formula & case & theory & remark & core-level In 3d binding-energy shift (relative to its element's mean in the defect-free film) [eV] \\
\hline
amorphous-phase InGaZnO4 & In atom (with a share of the trapped electrons; neighbours O at 2.08, 2.12 and 2.30 Å; nearest metal Zn at 2.50 Å; 2.98 Å from the defect) at an O vacancy holding one H (charge -1; as H on metal; the missing O was bonded to 1 In and 3 Zn; nearest metals Zn at 1.7 Å, Zn at 1.9 Å, Zn at 2.6 Å, In at 3.1 Å and Ga at 3.3 Å) & LAK ΔSCF on r²SCAN geometries & not checked against measurements; a learned potential made the glass; metals trap two of the electrons, and in HSE06 such forms are almost never as stable as charge +1; without the cell's charged background, about 0.2 eV higher per unit of positive charge & -0.19 \\